With PBE+D3(BJ), we obtain for a freestanding sheet of MoTe4Br (P-1) (1L) a mean NN distance of 2.772 angstrom, a thickness excluding van der Waals radii of 4.601 angstrom, a lattice parameter a of 6.781 angstrom and a cell length b of 15.44 angstrom. Calculations on a freestanding sheet of InOBr (Pmmn) (N = 2 layers) with PBE+D3(BJ) yield a mean NN distance of 2.329 angstrom, a thickness excluding van der Waals radii of 14.65 angstrom and an average interlayer distance d of 8.703 angstrom. With DFT (PBE), we obtain for ordered CaSe0.5Te0.5(11-20) surface (R-3m) (8.7 Å thick film) a mean NN distance of 2.921 angstrom, a vertical distance between the film's topmost and bottommost nuclei of 7.044 angstrom and a shortest nearest-neighbor distance of 2.866 angstrom. Calculations on B1 BaTe(110) surface (7.5 Å thick film) with DFT (PBE) yield a mean NN distance of 3.484 angstrom, a vertical distance between the film's topmost and bottommost nuclei of 4.982 angstrom and a shortest nearest-neighbor distance of 3.435 angstrom.